Calculated properties

At the r²SCAN level, the 12 Zn atoms in amorphous In-Ga-Zn-O (In:Ga:Zn = 1:4:1) (quenched, defect-free, sample ID 4) (remark: not checked against measurements; a learned potential made the glass) shows a mean Zn 1s core-level binding-energy shift in the initial-state approximation for the 8 sites bonded to 4 O, with respect to the mean of all Zn sites of 0.06 eV and a mean Zn 1s core-level binding-energy shift in the initial-state approximation for the 3 sites bonded to 5 O, with respect to the mean of all Zn sites of -0.25 eV.

According to r²SCAN, the 60 Zn atoms in In-Zn-O in the amorphous phase (In:Zn at. ratio 1:5) (quenched, defect-free, sample ID 5) (remark: not checked against measurements; a learned potential made the glass) has a mean Zn 1s core-level binding-energy shift in the initial-state approximation for the 52 sites bonded to 4 O, with respect to the mean of all Zn sites of 0.03 eV and a mean Zn 1s core-level binding-energy shift in the initial-state approximation for the 8 sites bonded to 5 O, with respect to the mean of all Zn sites of -0.18 eV.